Q: What does SevenNet-0 (machine-learned potential) give for TiHfCa2O6 (space group I4/m) (uniaxially strained by +2.4% along [100])?
A: The average volume per atom is 12 Å³/atom.